## Sc2AsSe in P6_3/mmc, vanadium on the Sc site, 1 in 16
PBEsol+DMFT results
long-time d-shell moment in the paramagnet (maximum over sites): 2.771 μ_B
maximum instantaneous local moment of a d shell: 3.035 μ_B

## Sc2In2GaN5 in R3m
PET-OMat-S+D3(BJ) (machine-learned potential) results
ΔH_f: -0.8 eV per atom

## Pd2B(010) surface in Pnnm, 12.7 Å film
DFT-PBEsol results
surface formation energy: 1.9 J/m^2

## Pb8Sn2Se5Te5 in P1
DFT (r2SCAN) results
theoretical maximum gap around the Fermi energy: 0.535 eV
theoretical energy gap between occupied and unoccupied states: 0.535 eV

## aluminum in P31m, substitutional Hg (site 1 of 4), 1 in 54
MVS results
mean density of states in a window of roughly ±0.4 eV centred on E_F: 0.406 states/eV per atom

## AcRhH6 in R-3m, Ti on the Rh site, 1 in 4
r²SCAN+rVV10 results
substitution energy E_sub: 2.1 eV

## YAlC in Cmcm
DFT-PBEsol results
elastic-constant Debye temperature T_D: 541.8 K

## TaW2Mo5 in P4_2/mmc
HISS results
theoretical band gap: 0.0 eV

## Cd8S5SeTe2 in Pmm2, neutral missing Te atom, 32-atom cell, from the pure elements
DFT-PBEsol results
E_form: 2.4 eV

## In4Ga4As3Sb5 in Pmm2, neutral missing As atom (site 2 of 3), 32-atom cell, from the pure elements
DFT-PBEsol results
E_form: 2.3 eV

## Hf5CuZn4 in P4/mmm
DFT (r2SCAN) results
ΔH_f: -0.2 eV per atom

## Zr3Fe in Cmcm, Ru on the Fe site, 1 in 6
MACE-MPA-0 (machine-learned potential) results
substitution energy E_sub: -0.5 eV

## Hf3Zr2CN4 in C2/m
DFT-PBEsol results
a-axis length: 5.575 angstrom
b lattice parameter: 3.219 angstrom
lattice constant c: 13.24 angstrom

## Hf2RuSi2 in C2/m, (010) surface, 4.0 Å film
DFT (r2SCAN) results
mean density of states in a window of roughly ±0.2 eV centred on E_F: 0.706 states/eV per atom

## Ga2AlPAs2 in C2, neutral Ga interstitial, 48-atom cell
hybrid DFT (HSE06) results
theoretical maximum gap around the Fermi energy: 1.526 eV
theoretical energy gap between occupied and unoccupied states: 0.000 eV

## AgGaSTe in Cc
mBEEF results
remark: doubtful: it includes the strain energy of another functional's geometry
ΔH_f: -0.4 eV per atom

## WNi8(001) surface in I4/mmm, 5.3 Å film
DFT (r2SCAN) results
mean density of states in a window of roughly ±0.2 eV centred on E_F: 1.398 states/eV per atom

## NbMo3S8 in Cm, two-dimensional crystal, 2 layers
r²SCAN+D3(BJ) results
cleavage energy: 0.5 J/m^2

## gadolinium niobate in C2/c, C on the O site (3-fold site), 1 in 16
SevenNet-0 (machine-learned potential) results
remark: doubtful: a label or description may not fit the structure that was computed
substitution energy E_sub: 7.1 eV

## FeV2O4 in Fd-3m, Au substituting for Fe, 1 in 4
DFT-PBEsol results
a-axis length: 8.370 angstrom
mean dopant-site bond length (CN = 4): 2.169 angstrom
lattice volume change on a per-atom basis: 2.937 %

## stannite Cu2ZnSiTe4, Be on the Si site, 1 in 5
PET-OMat-S+D3(BJ) (machine-learned potential) results
substitution energy E_sub: -0.4 eV

## YNiZn3(010) surface in P2_1/m, 6.0 Å film
DFT (LDA) results
mean density of states in a window of roughly ±0.2 eV centred on E_F: 0.565 states/eV per atom

## 1T-vanadium(II) bromide, two-dimensional crystal, 1 layer
HSE06+D3 results
remark: not the ground state
largest atomic spin magnetic moment: 2.697 μ_B

## CdAt2 in P-3m1, two-dimensional crystal, 2 layers
HSE06+D3 results
cleavage energy: 0.2 J/m^2